Computed values

trigonal ordered Cd0.25Mg0.25Zn0.5Se0.5S0.5 [P3m1], superlattice with 4/4 periodicity
functional: revPBE
E_f: -0.8 eV atom⁻¹